DFT results

Crystal; Space group; Method; Plasma energy [eV]; rms electron group velocity at EF [×10⁵ m/s]; Product of electrical resistivity ρ and carrier mean free path λ [×10⁻¹⁶ Ω m²]; Degree of spin polarization of the current [%]
cubic intermetallic Ti3Mo; Fm-3m; r2SCAN; 5.94; 4.20; 6.18; 37